Mo5Fe (space group C2/m) by MS0 → electronic DOS in a window of about ±0.2 eV centered on the Fermi energy 0.732 states/eV per atom, electron spin polarization in an energy window around E_F 16.13 %, maximum site-projected spin moment 2.273 Bohr magnetons